First-principles data

## Ir₂Mg₄B₃ (space group C2/m)
r²SCAN results
cell volume per atom: 14 Å^3/atom

## ordered RaSe₀.₈S₀.₂ (space group Immm)
r2SCAN+rVV10 results
cell volume per atom: 39 Å^3/atom

## Au₅Pd₆Sc (space group Immm)
r²SCAN results
cell volume per atom: 16 Å^3/atom

## Mo₂PmCsO₈ (space group P3̄m1)
r²SCAN results
cell volume per atom: 22 Å^3/atom

## TiCr₂Sr₃O₉ (space group C2)
r2SCAN+U results
cell volume per atom: 11 Å^3/atom

## Zr5Ag (space group P4/mmm)
r²SCAN results
cell volume per atom: 22 Å^3/atom

## C₂₄H₂₇N₃O₈SZn (space group P1)
r2SCAN+rVV10 results
cell volume per atom: 9 Å^3/atom

## MoY₃B₇ (space group Cmcm)
r²SCAN results
cell volume per atom: 12 Å^3/atom